B hopping along Si⁰-Si²⁺-O at a Si(110)/SiO2 interface, model E (entry 21: Si-Si 2.37 Å, Si-O-Si 134°) at +0.1% strain with charge +1; r2SCAN (CP2K, on a learned potential's structure); E<sub>f</sub> (relative to the atom in c-Si and the same-charge host): 1.43 eV